SbS in P-3m1 by optB88-vdW => V/N 26.5 Å3/atom